Calculated properties

crystal, space group, functional, result
TiAlO3, Pnma, r²SCAN, lattice constant a 5.194 angstrom; length of lattice vector b 7.101 angstrom; unit-cell parameter c 4.854 angstrom; volumetric mass density 4.558 g/cc; average nearest-neighbor distance 1.913 angstrom; shortest center-to-vertex distance in the Ti coordination polyhedron 2.040 angstrom
TiPd2O6, P-31m, mBEEF, calculated band gap 1.19 eV